RbRuF6 [R-3m], (11-20) surface, 3.9 Å film / SevenNet-0 (machine-learned potential) / surface energy 0.10 J/m²
La2PdCuGe2 [P-6m2], (11-20) surface, 8.6 Å film / PBEsol / surface energy 1.35 J/m²
TlCdBr₃ [Pnma], (001) surface, film thickness 7.6 Å / r2SCAN / surface energy 0.12 J/m²
CeTiGe [I4/mmm], (100) surface, film thickness 4.0 Å / r2SCAN (remark: doubtful) / surface energy 1.38 J/m²
ScIrGa₂ [P2₁/m], (001) surface, film thickness 14.4 Å / HSE06 (remark: doubtful: it includes the strain energy of another functional's geometry) / surface energy 1.26 J/m²
NaCdAs [Pnma], (001) surface, 16.0 Å film / HSE06 (remark: doubtful: it includes the strain energy of another functional's geometry) / surface energy 0.47 J/m²
RuNbO₄ [P4̄2₁m], (100) surface, film thickness 9.6 Å / HISS (remark: doubtful: it includes the strain energy of another functional's geometry) / surface energy 1.09 J/m²
SrCa5S6 [C2/m], (010) surface, 6.0 Å film / rev-vdW-DF2 (remark: doubtful: it includes the strain energy of another functional's geometry) / surface energy 1.20 J/m²
CsNa₂Bi [Fm3̄m], (110) surface, film thickness 5.7 Å / SevenNet-l3i5 (machine-learned potential) (remark: doubtful: the cells may differ in a second way, such as a distortion that only some of them made, so their differences needn't come from the stated change) / surface energy -0.06 J/m²
Zr₂CoSi₂ [C2/m], (010) surface, film thickness 7.7 Å / r2SCAN / surface energy 2.54 J/m²
Hf₆NO [R3̄], (101̄0) surface, film thickness 8.0 Å / r2SCAN / surface energy 2.27 J/m²
PbSn₂Te₃ [Immm], (010) surface, film thickness 6.3 Å / PBEsol / surface energy 0.19 J/m²
Sr₂Cu₃O₅ [Cmmm], (100) surface, film thickness 3.9 Å / HISS (remark: doubtful: it includes the strain energy of another functional's geometry) / surface energy 0.99 J/m²
In₃Ga₂As₅ [C2], (100) surface, film thickness 18.7 Å / PBEsol / surface energy 0.89 J/m²
HfPtPd₂ [Cmcm], (001) surface, film thickness 4.6 Å / PBEsol / surface energy 1.88 J/m²
Sc₂SiTe [R3̄m], (101̄0) surface, film thickness 6.8 Å / vdW-DF3-opt1 (remark: doubtful: it includes the strain energy of another functional's geometry) / surface energy 1.08 J/m²
BaMgAg [I4/mmm], (100) surface, 4.7 Å film / PET-OMAD-S (machine-learned potential) / surface energy 0.47 J/m²
Au₂SbTe [R3̄m], (112̄0) surface, film thickness 4.0 Å / PBEsol / surface energy 0.68 J/m²
MoCo₂ [Cmcm], (001) surface, film thickness 8.2 Å / PBEsol / surface energy 2.96 J/m²
CaGa3Al [I4mm], (100) surface, 8.6 Å film / r2SCAN+SOC (remark: doubtful: it includes the strain energy of another functional's geometry) / surface energy 0.76 J/m²
CaRhSb₂ [P4/nmm], (100) surface, film thickness 10.8 Å / LDA (remark: doubtful: it includes the strain energy of another functional's geometry) / surface energy 0.90 J/m²
BaRh₂Sn [P6₃/mmc], (101̄0) surface, film thickness 3.9 Å / r2SCAN+SOC (remark: doubtful: it includes the strain energy of another functional's geometry) / surface energy 1.23 J/m²
Rb2NaIrCl6 [P-3m1], (11-20) surface, 7.0 Å film / HSE06 / surface energy 0.14 J/m²
CaAuAl2 [Cmcm], (001) surface, 10.5 Å film / r2SCAN / surface energy 1.38 J/m²
RuGa₂ [Fddd], (001) surface, film thickness 8.7 Å / HSEsol (remark: doubtful: it includes the strain energy of another functional's geometry) / surface energy 2.16 J/m²
MgInBr₃ [Pnma], (001) surface, film thickness 7.6 Å / PBEsol / surface energy 0.08 J/m²
Zn2TaN3 [Cmc21], (100) surface, 14.6 Å film / r2SCAN / surface energy 1.12 J/m²
zircon-type ytterbium orthovanadate, (110) surface, film thickness 4.9 Å / PET-OMat-S (machine-learned potential) / surface energy 0.72 J/m²
SrRhAuGa₂ [P4/nmm], (110) surface, film thickness 6.5 Å / PBEsol / surface energy 1.16 J/m²
In₅PAsSb₃ [Imm2], (010) surface, film thickness 4.5 Å / optPBE-vdW (remark: doubtful: it includes the strain energy of another functional's geometry) / surface energy 0.42 J/m²
SrZnSb₂ [Pnma], (010) surface, film thickness 10.9 Å / PBEsol / surface energy 0.69 J/m²
Ir₂AuSi₂ [I4/mmm], (101) surface, film thickness 6.9 Å / PET-OMAD-S (machine-learned potential) / surface energy 2.04 J/m²